Calculated properties

At the r²SCAN level, Hf3Fe2 (P4/mmm, No. 123) shows a formation enthalpy of -0.08 eV/atom. According to r2SCAN+rVV10, MgAs2S4 (C2/m) has a formation enthalpy of -0.56 eV/atom. According to r²SCAN, K3Ag2ZnF9 (C2/m, No. 12) has a formation enthalpy of -2.29 eV/atom. According to r²SCAN, BaSr2Al9 (R-3m, No. 166) has a formation enthalpy of -0.23 eV/atom. At the r²SCAN level, CsMgAsO4·6H2O (F-43m, No. 216) shows a formation enthalpy of -1.37 eV/atom. At the r²SCAN level, KRaBiO4 (I4mm, No. 107) shows a formation enthalpy of -1.79 eV/atom. At the r2SCAN+U level, CoInF5 (C2/c) shows a formation enthalpy of -2.59 eV/atom. According to r²SCAN, Pt6Sn2B (C2/m, No. 12) has a formation enthalpy of -0.33 eV/atom. According to r²SCAN, La4Ir (Cmce, No. 64) has a formation enthalpy of -0.37 eV/atom. According to r²SCAN, Zr4ZnGa3 (Pmm2, No. 25) has a formation enthalpy of -0.60 eV/atom. At the r2SCAN+rVV10 level, C19H15NO2S (P-1, No. 2) shows a formation enthalpy of -0.08 eV/atom. According to r²SCAN, Ca3IrIn (Fmmm) has a formation enthalpy of -0.41 eV/atom.